Task: estimate the RPBE result for a two-dimensional crystal of S$_2$Se$_2$SnZr (+3% biaxial strain in its plane).
Answer: E$_{vac}$ − E$_{VBM}$ 5.94 eV

Task: estimate the PET-OMat-S (machine-learned potential) result for ordered Mg$_{0.5}$Cd$_{0.5}$S$_{0.25}$Se$_{0.25}$Te$_{0.5}$ (Pmm2) (biaxially strained by +1% in the (001) plane).
Answer: total energy per atom referenced to zero strain 0.799 meV per atom and average in-plane stress (σ$_{xx}$ + σ$_{yy}$)/2 (tensile > 0) 0.415 GPa

Q: What does rev-vdW-DF2 give for monoclinic Hf$_2$SSe$_3$ (Cm)?
A: The D$_{calc}$ is 7.172 g/cm3, the mean nearest-neighbour (NN) spacing is 2.607 angstrom, the length of lattice vector a is 13.78 angstrom, the length of lattice vector b is 3.703 angstrom, the c lattice constant is 6.411 angstrom and the conventional unit cell angle β is 117.7 degrees.

Task: estimate the DFT (r2SCAN) result for a two-dimensional crystal of tungsten disulfide.
Answer: E$_{vac}$ − E$_{VBM}$ 5.89 eV

Q: What does DFT (r2SCAN) give for Ba3Ni2O5F2 (I4/mmm)?
A: The maximum site-projected spin moment is 1.150 Bohr magnetons.

Q: What does DFT (PBEsol) give for indium phosphide?
A: The ν$_H$ is 0.293, the hardness (Vickers, empirical estimate) is 4.837 GPa, the isotropic aggregate V$_P$ is 4.792 km/s, the shear sound speed (polycrystalline) is 2.594 km/s and the θ$_D$ from elastic constants is 293.1 K.
When it is measured, the Poisson's ratio is 0.37 (zincblende, single crystal, 300 K, stress and strain within (111) plane, derived from measured elastic constants, ultrasound velocity), the Knoop hardness is 535 kgf/mm² (zincblende, 300 K), the longitudinal speed of sound is 5.13 km/s, the transverse speed of sound is 3.103 km/s (zincblende, 300 K, one of two shear modes) and the Debye temperature is 321 K (zincblende, 300 K).

Task: estimate the MS2 result for TaVO5 (P2/m) (remark: doubtful).
Answer: conduction-band effective mass 0.74 m_e

Task: estimate the RPBE result for tetragonal CdHgSe$_2$ (P$\bar{4}$m2).
Answer: mean atomic volume 31.5 Å³/atom

Task: estimate the DFT (PBE) result for tetragonal CsCu$_2$Hf$_2$N$_4$Rb (I$\bar{4}$2m).
Answer: theoretical minimum direct band gap 0.765 eV

Q: What does DFT (PBEsol) give for cubic magnesium phosphide (Pn$\bar{3}$m)?
A: The E$_f$ is -0.48 eV/atom.
Experimentally, Mg3P2 (Ia-3) has a formation enthalpy of -464 kJ/mol, or -0.962 eV/atom (298 K).

Task: estimate the LAK result for trigonal Co$_2$NiSn$_2$ (P3m1).
Answer: density of states N(E) averaged over approximately E$_F$ ± 0.2 eV 0.821 states/eV per atom

Q: What does DFT (PBE) give for rhombohedral N$_8$PbSi$_5$ (R$\bar{3}$m)?
A: The length of lattice vector a is 5.701 angstrom, the c lattice constant is 14.39 angstrom, the D$_{calc}$ is 5.654 g/cm3, the mean nearest-neighbour (NN) spacing is 1.873 angstrom, the shortest bond length from N to its first coordination sphere is 1.792 angstrom and the largest N–ligand distance in the first coordination shell is 2.150 angstrom.